SevenNet-0 (machine-learned potential) predicts that Co5NbTi4 in P4/mmm has a min. optical phonon freq. at Γ (imag. as negative) of 38.76 cm⁻¹.
r2SCAN gives Cr2N in P6_3/mmc a min. optical phonon freq. at Γ (imag. as negative) of -68.74 cm⁻¹.